compound & space group & theory & electron occupation of the 3d subshell per titanium atom & centroid of the occupied Ti 3d PDOS (E$_{F}$ = 0) [eV] & electron occupation of the 3d subshell per copper atom & centroid of the occupied Cu 3d PDOS (E$_{F}$ = 0) [eV] & electron occupation of the 4s subshell per gallium atom & centroid of the occupied Ga 4s PDOS (E$_{F}$ = 0) [eV] \\
\hline
Ti2Cu4GaAl & P4/mmm & r2SCAN meta-GGA & 3.1 & -2.38 & 9.7 & -4.02 & 1.2 & -7.78 \\